DFT results

Q: What does r2SCAN on HSE06 geometries give for the Y(Al)-V(Al) complex in α-aluminium oxide (space group R-3c, no. 167) (charge 0, spin 1/2, about C1 symmetry, nucleus: O with 4 Al at 1.84 to 2.01 Å, 2.51 Å from the atom with the most spin) (remark: a lower, rearranged state exists; in a test radical the isotropic part was over 25% off the all-electron value)?
A: The isotropic ¹⁷O hyperfine coupling a is -18.1 MHz and the axial ¹⁷O hyperfine coupling b (A∥ = a + 2b) is -18.2 MHz.

Task: estimate the PBEsol on HSE06 geometries result for Na on Mg's site next to a vacancy of Mg in MgO (space group Fm-3m) (charge +1, spin 2, about C2v symmetry, nucleus: O with 6 Mg at 2.07 to 2.14 Å, 2.81 Å from the atom with the most spin, mean of 2 alike).
Answer: isotropic ¹⁷O hyperfine coupling a -0.86 MHz, axial ¹⁷O hyperfine coupling b (A∥ = a + 2b) -2.93 MHz, quadrupole coupling eQVzz/h of ¹⁷O -1.08 MHz and net spin on the atom (in its Voronoi cell) 0.076 electrons

Q: What does DD-PBE0 on HSE06 geometries give for the C(O)-Ge(Zr) complex in m-zirconium oxide (charge -1, spin 1/2, on the O site with 4 Zr at a mean 2.21 Å, about C1 symmetry, nucleus: O with 3 Zr at 2.04 to 2.15 Å, 2.71 Å from the atom with the most spin) (remark: this charge is never the stable one)?
A: The isotropic ¹⁷O hyperfine coupling a is -7.60 MHz, the axial ¹⁷O hyperfine coupling b (A∥ = a + 2b) is -2.65 MHz, the quadrupole coupling eQVzz/h of ¹⁷O is -1.10 MHz and the net spin on the atom (in its Voronoi cell) is 0.017 electrons.

Q: What does DD-PBE0 on HSE06 geometries give for the F(O)-Sc(Hf) complex in monoclinic hafnium dioxide (charge +1, spin 1/2, on the O site with 3 Hf at a mean 2.08 Å, about C1 symmetry, nucleus: O with 3 Hf at 2.04 to 2.19 Å, 2.69 Å from the atom with the most spin)?
A: The isotropic ¹⁷O hyperfine coupling a is -11.3 MHz, the axial ¹⁷O hyperfine coupling b (A∥ = a + 2b) is -11.8 MHz, the quadrupole coupling eQVzz/h of ¹⁷O is -1.66 MHz and the net spin on the atom (in its Voronoi cell) is 0.068 electrons.

Task: estimate the r2SCAN on HSE06 geometries result for the point defect K(Ga) in monoclinic gallia (charge +1, spin 3/2, on the Ga site with 4 O at a mean 1.84 Å, about C1 symmetry, nucleus: O with 2 Ga at 1.86 to 1.88 Å and 1 K at 2.31 Å, 3.84 Å from the atom with the most spin) (remark: a lower, rearranged state exists; in a test radical the isotropic part was over 25% off the all-electron value).
Answer: isotropic ¹⁷O hyperfine coupling a -31.9 MHz and axial ¹⁷O hyperfine coupling b (A∥ = a + 2b) -34.3 MHz

Q: What does r2SCAN on HSE06 geometries give for the point defect Co(Hf) in zircon-type hafnium orthosilicate (charge 0, spin 5/2, about Cs symmetry, nucleus: O with 1 Si at 1.64 Å, 1 Co at 2.12 Å and 1 Hf at 2.22 Å, 2.12 Å from the atom with the most spin) (remark: in a test radical the isotropic part was over 25% off the all-electron value)?
A: The isotropic ¹⁷O hyperfine coupling a is -14.9 MHz and the axial ¹⁷O hyperfine coupling b (A∥ = a + 2b) is -2.19 MHz.